crystal, symmetry, observed, theory, calculated energy gap [eV]
Hf3N4, C2/m, "Hf3N4 (cubic Th3P4 type, I-43d): band gap = 1.8 eV (nearly direct; spectroscopy combined with theory, soft X-ray spectroscopy)", DFT (r2SCAN), 1.30